First-principles data

GGA-PBE gives ordered Ga0.4Al0.6As (space group No. 160) a ΔHf of -0.43 eV atom⁻¹.
PET-MAD-S 1.6 (machine-learned potential) predicts that rock-salt CsF (space group Fm-3m) has a ΔHf of -2.88 eV atom⁻¹. In the lab, it shows a formation enthalpy of -553.5 kJ/mol (cubic, 298 K).